Simulation summary

r²SCAN run on Ga1 Pd2 Sm1 (Pnma) finished: mean Bader basin volume (Sm) = 18.3 Å³, mean Bader basin volume (Pd) = 20.9 Å³, mean Bader basin volume (Ga) = 14.7 Å³
r²SCAN run on scheelite EuVO₄ finished: mean Bader basin volume (Eu) = 14.4 Å³, mean Bader basin volume (V) = 7.0 Å³, mean Bader basin volume (O) = 13.1 Å³
r²SCAN run on In1 N1 Ti1 Y2 (P4/mmm) finished: mean Bader basin volume (Y) = 16.2 Å³, mean Bader basin volume (Ti) = 15.9 Å³, mean Bader basin volume (In) = 36.8 Å³, mean Bader basin volume (N) = 15.0 Å³
r²SCAN+rVV10 run on PtBi2 (P31m) finished: mean Bader basin volume (Pt) = 22.3 Å³, mean Bader basin volume (Bi) = 27.9 Å³
r²SCAN+rVV10 run on Pd1 Sb2 Y6 (P6̄2m) finished: mean Bader basin volume (Y) = 20.3 Å³, mean Bader basin volume (Pd) = 39.6 Å³, mean Bader basin volume (Sb) = 42.6 Å³
r²SCAN run on ScRhAu (P63/mmc) finished: mean Bader basin volume (Sc) = 9.9 Å³, mean Bader basin volume (Rh) = 19.7 Å³, mean Bader basin volume (Au) = 20.6 Å³
r²SCAN run on Sb1 Ti2 Zr1 (Cmcm) finished: mean Bader basin volume (Zr) = 17.6 Å³, mean Bader basin volume (Ti) = 15.7 Å³, mean Bader basin volume (Sb) = 30.9 Å³
r²SCAN+rVV10 run on Ca5 Ge2 Te2 (Cmce) finished: mean Bader basin volume (Ca) = 15.1 Å³, mean Bader basin volume (Ge) = 39.3 Å³, mean Bader basin volume (Te) = 47.9 Å³